Within r2SCAN meta-GGA, the (10-11) surface of Sc3ZrSn2C2 [P3m1] (ending in Sn over Sc and C) is found to have a work function of 3.62 eV.
The (001) surface plane of Ca3NiAg [P21/m] (Ca termination above Ag) was studied in r2SCAN meta-GGA, where its surface energy equals 0.65 J/m².
Within r2SCAN+rVV10 with HSE06 band edges, a Ca vacancy (VCa) in Ba2CaBi2 [Cmc21] (in the growth that favours it most) is found to have a formation energy with Fermi level in mid gap of 1.79 eV.
Within r2SCAN meta-GGA, the (11-22) surface plane of BaZn(BO3)F [P-6] (O termination above BaZnBF, from the bulk band edges) is found to have an ionization potential of 6.13 eV.
Within r2SCAN+rVV10 with HSE06 band edges, Cl on S's site in SiS2 [P21/c] (site 4e at 0.25 0.14 0.49, in the growth that favours it most) (remark: further charges may be stable) is found to have a formation energy with Fermi level in mid gap of 1.32 eV.
The (10-11) surface plane of Sc6MoO12 [R-3] (2 O termination above Sc, from the bulk band edges) was studied in r2SCAN meta-GGA, where its electron affinity equals 4.35 eV.
Within HSE06 hybrid DFT, a Li-on-Ca substitution (LiCa) in CaGeSiO5 [C2/c] (remark: further charges may be stable) is found to have a transition level above valence band (0/-1) of 0.88 eV and a transition level below conduction band (0/-1) of 4.85 eV.
Within r2SCAN meta-GGA, the (211) surface plane of Zr2CoH5 [P4/ncc] (H termination above H and H) is found to have a work function of 3.94 eV.